According to DD-PBE0, a substitutional chlorine impurity (Cl_O) in amorphous In-Ga-Zn-O of composition In:Ga:Zn = 10:1:1 (averaged across sites) (remark: a learned potential made the glass; not checked against measurements; the sites that gave a value needn't be typical) has a reaction energy of filling the O vacancy (negative if favourable) (from ½Cl2, charge 0 when empty and +1 when filled, Fermi level at the conduction band minimum) of -1.49 eV and a reaction energy of filling the O vacancy (negative if favourable) (from ½Cl2, charge +2 when empty and +1 when filled, Fermi level at the conduction band minimum) of -1.72 eV. At the DFT (r2SCAN) level, N on O's site in amorphous In-Ga oxide (In:Ga = 1:2) (at an O site originally bonded to Ga at 1.85 Å, In at 2.12 Å, In at 2.19 Å, Ga at 2.21 Å) (remark: a learned potential made the glass; not checked against measurements, and a related check on crystals missed; one site in one model) shows a reaction energy of filling the O vacancy (negative if favourable) (from ½N2, charge 0 when empty and -1 when filled, Fermi level at the conduction band minimum) of -0.85 eV and a reaction energy of filling the O vacancy (negative if favourable) (from ½N2, charge +2 when empty and -1 when filled, Fermi level at the conduction band minimum) of -1.22 eV. At the HISS level, the F_O defect in amorphous InGaZnO$_{4}$ with a low mass density of 5.53 g cm⁻³ (on O site, pre-defect bond distances to Ga/Zn/In = 1.81/1.92/2.13 Å) (remark: a learned potential made the glass; not checked against measurements; one site in one model) shows a reaction energy of filling the O vacancy (negative if favourable) (from ½F2, charge 0 when empty and +1 when filled, Fermi level at the conduction band minimum) of -3.86 eV and a reaction energy of filling the O vacancy (negative if favourable) (from ½F2, charge +2 when empty and +1 when filled, Fermi level at the conduction band minimum) of -5.75 eV. At the HISS level, N on O's site in amorphous In-Ga-Zn oxide (In:Ga:Zn = 4:1:1) (at an O site originally bonded to In at 2.14 Å, In at 2.18 Å, In at 2.24 Å, In at 2.40 Å) (remark: a learned potential made the glass; not checked against measurements, and a related check on crystals missed; one site in one model) shows a reaction energy of filling the O vacancy (negative if favourable) (from ½N2, charge 0 when empty and -1 when filled, Fermi level at the conduction band minimum) of 0.29 eV and a reaction energy of filling the O vacancy (negative if favourable) (from ½N2, charge +2 when empty and -1 when filled, Fermi level at the conduction band minimum) of -0.79 eV. At the hybrid DFT (HSE06) level, a substitutional fluorine impurity (F_O) in amorphous In-Ga-Zn-O of composition In:Ga:Zn = 2:3:1 (original local environment of the O site: 1 Ga at 1.91 Å, 2 Zn at 1.95 and 1.98 Å, 1 In at 2.20 Å) (remark: a learned potential made the glass; not checked against measurements; one site in one model; a lower form of another sort isn't counted) shows a reaction energy of filling the O vacancy (negative if favourable) (from ½F2, charge 0 when empty and +1 when filled, Fermi level at the conduction band minimum) of -3.34 eV and a reaction energy of filling the O vacancy (negative if favourable) (from ½F2, charge +2 when empty and +1 when filled, Fermi level at the conduction band minimum) of -4.31 eV. According to DD-PBE0, N on O's site in amorphous In-Ga-Zn oxide (In:Ga:Zn = 1:3:2) (at an O site originally bonded to Ga at 1.85 Å, Ga at 1.87 Å, Ga at 1.89 Å) (remark: a learned potential made the glass; not checked against measurements, and a related check on crystals missed; one site in one model) has a reaction energy of filling the O vacancy (negative if favourable) (from ½N2, charge 0 when empty and -1 when filled, Fermi level at the conduction band minimum) of -1.84 eV and a reaction energy of filling the O vacancy (negative if favourable) (from ½N2, charge +2 when empty and -1 when filled, Fermi level at the conduction band minimum) of -2.45 eV. At the HISS level, a substitutional chlorine impurity (Cl_O) in amorphous In-Ga-Zn-O of composition In:Ga:Zn = 1:4:1 (on O site, pre-defect bond distances to Ga/Zn/In = 1.91/1.92/2.44 Å) (remark: a learned potential made the glass; not checked against measurements; one site in one model) shows a reaction energy of filling the O vacancy (negative if favourable) (from ½Cl2, charge 0 when empty and +1 when filled, Fermi level at the conduction band minimum) of -2.54 eV and a reaction energy of filling the O vacancy (negative if favourable) (from ½Cl2, charge +2 when empty and +1 when filled, Fermi level at the conduction band minimum) of -2.80 eV. According to HISS, Cl on O's site in amorphous In-Ga-Zn oxide (In:Ga:Zn = 1:1:2) (at an O site originally bonded to Zn at 1.97 Å, In at 2.12 Å, In at 2.17 Å, In at 2.30 Å) (remark: a learned potential made the glass; not checked against measurements; one site in one model; includes a lasting rearrangement of the glass) has a reaction energy of filling the O vacancy (negative if favourable) (from ½Cl2, charge 0 when empty and +1 when filled, Fermi level at the conduction band minimum) of -1.38 eV and a reaction energy of filling the O vacancy (negative if favourable) (from ½Cl2, charge +2 when empty and +1 when filled, Fermi level at the conduction band minimum) of -1.80 eV. According to HISS, a substitutional nitrogen impurity (N_O) in amorphous In-Ga-Zn-O of composition In:Ga:Zn = 3:2:1 (In–O bond distances of 2.08, 2.13 and 2.27 Å at this oxygen site before the defect is introduced) (remark: a learned potential made the glass; not checked against measurements, and a related check on crystals missed; one site in one model) has a reaction energy of filling the O vacancy (negative if favourable) (from ½N2, charge 0 when empty and -1 when filled, Fermi level at the conduction band minimum) of 0.18 eV and a reaction energy of filling the O vacancy (negative if favourable) (from ½N2, charge +2 when empty and -1 when filled, Fermi level at the conduction band minimum) of -0.96 eV. At the HSE06 (relaxed in HSE06) level, a substitutional nitrogen impurity (N_O) in amorphous In-Ga-Zn-O of composition In:Ga:Zn = 5:1:3 (on O site, pre-defect bond distances to Ga/Zn/In = 1.79/1.88/2.10 Å) (remark: a learned potential made the glass; not checked against measurements, and a related check on crystals missed; one site in one model) shows a reaction energy of filling the O vacancy (negative if favourable) (from ½N2, charge 0 when empty and -1 when filled, Fermi level at the conduction band minimum) of 1.62 eV and a reaction energy of filling the O vacancy (negative if favourable) (from ½N2, charge +2 when empty and -1 when filled, Fermi level at the conduction band minimum) of 2.17 eV. According to hybrid DFT (HSE06), a substitutional nitrogen impurity (N_O) in amorphous In-Ga-Zn-O of composition In:Ga:Zn = 3:1:2 (site: O, original coordination: 4 In (2.10, 2.18, 2.21, 2.27 Å)) (remark: a learned potential made the glass; not checked against measurements, and a related check on crystals missed; one site in one model) has a reaction energy of filling the O vacancy (negative if favourable) (from ½N2, charge 0 when empty and -1 when filled, Fermi level at the conduction band minimum) of 0.40 eV and a reaction energy of filling the O vacancy (negative if favourable) (from ½N2, charge +2 when empty and -1 when filled, Fermi level at the conduction band minimum) of 0.78 eV. At the HSE06 (relaxed in HSE06) level, a substitutional nitrogen impurity (N_O) in amorphous In-Ga-Zn-O of composition In:Ga:Zn = 2:1:1 (on a host O site, original nearest neighbours Ga (1.83 Å), Ga (1.88 Å) and In (2.12 Å)) (remark: a learned potential made the glass; not checked against measurements, and a related check on crystals missed; one site in one model) shows a reaction energy of filling the O vacancy (negative if favourable) (from ½N2, charge 0 when empty and -1 when filled, Fermi level at the conduction band minimum) of 0.04 eV and a reaction energy of filling the O vacancy (negative if favourable) (from ½N2, charge +2 when empty and -1 when filled, Fermi level at the conduction band minimum) of 0.53 eV. According to DFT (r2SCAN), substitutional F on the O site in amorphous In-Zn-O (In:Zn = 1:3) (at an O site with original bond lengths of 1.95, 2.00 and 2.03 Å (Zn–O) and 2.05 Å (In–O)) (remark: a learned potential made the glass; not checked against measurements; one site in one model) has a reaction energy of filling the O vacancy (negative if favourable) (from ½F2, charge 0 when empty and +1 when filled, Fermi level at the conduction band minimum) of -4.33 eV and a reaction energy of filling the O vacancy (negative if favourable) (from ½F2, charge +2 when empty and +1 when filled, Fermi level at the conduction band minimum) of -4.32 eV. According to DFT (r2SCAN), a substitutional chlorine impurity (Cl_O) in amorphous In-Ga-Zn-O of composition In:Ga:Zn = 3:1:1 (O site originally coordinated by Ga (1.87 Å) and three In (2.18, 2.25 and 2.30 Å)) (remark: a learned potential made the glass; not checked against measurements; one site in one model) has a reaction energy of filling the O vacancy (negative if favourable) (from ½Cl2, charge 0 when empty and +1 when filled, Fermi level at the conduction band minimum) of -1.72 eV and a reaction energy of filling the O vacancy (negative if favourable) (from ½Cl2, charge +2 when empty and +1 when filled, Fermi level at the conduction band minimum) of -1.41 eV. At the HISS level, substitutional Cl on the O site in amorphous In-Ga-O (In:Ga = 1:1) (on a host O site, original nearest neighbours Ga (1.84 Å), Ga (1.86 Å) and In (2.08 Å)) (remark: a learned potential made the glass; not checked against measurements; one site in one model; includes a lasting rearrangement of the glass) shows a reaction energy of filling the O vacancy (negative if favourable) (from ½Cl2, charge 0 when empty and +1 when filled, Fermi level at the conduction band minimum) of -1.99 eV and a reaction energy of filling the O vacancy (negative if favourable) (from ½Cl2, charge +2 when empty and +1 when filled, Fermi level at the conduction band minimum) of -1.67 eV. According to HISS, substitutional Cl on the O site in amorphous In-Zn-O (In:Zn = 1:1) (O site originally coordinated by Zn (1.97 Å) and three In (2.17, 2.17 and 2.22 Å)) (remark: a learned potential made the glass; not checked against measurements; one site in one model) has a reaction energy of filling the O vacancy (negative if favourable) (from ½Cl2, charge 0 when empty and +1 when filled, Fermi level at the conduction band minimum) of -2.49 eV and a reaction energy of filling the O vacancy (negative if favourable) (from ½Cl2, charge +2 when empty and +1 when filled, Fermi level at the conduction band minimum) of -2.25 eV.